Computed values

a free-standing (001) film of 6 cation layers cut from tetragonal (P42/nmc) Hf0.5Zr0.5O2, indexed on a 3.6 × 3.6 × 5.2 Å cell, Hf and Zr in alternate planes, with 1 HCl taken up on each face per 26 Å² cell by PBEsol on r²SCAN+rVV10 geometries (remark: not checked against measurements; the film left that phase as it relaxed, and what it became depends on the search; the bare film is only metastable) => reaction energy per HCl taken up by the bare film (negative if exothermic) -1.894 eV
a free-standing (001) film of 6 cation layers cut from non-polar orthorhombic (Pbcn) ZrO2, indexed on a 5.0 × 5.6 × 5.2 Å cell, with 1 H2O taken up on each face per 28 Å² cell by one-shot HSE06 on r²SCAN+rVV10 orbitals and geometries (remark: the same calculation in r2SCAN+rVV10 missed its lab check; the Pbcn crystal isn't quite a minimum; it may have no barrier to the lower form; rough, as the bare film leaves this phase; only metastable) => reaction energy per H<sub>2</sub>O taken up by the bare film (negative if exothermic) -1.474 eV
a free-standing (001) film of 6 cation layers cut from tetragonal (P42/nmc) HfO2, indexed on a 3.6 × 3.6 × 5.2 Å cell, with 1 × (O replaced by 2 F) on each face per 25 Å² cell by r²SCAN on r²SCAN+rVV10 geometries (remark: not checked against measurements; the film left that phase as it relaxed, and what it became depends on the search; the bare film is only metastable) => reaction energy relative to the bare film per O replaced by 2 F, consuming HF and releasing H<sub>2</sub>O (negative if favorable) -3.059 eV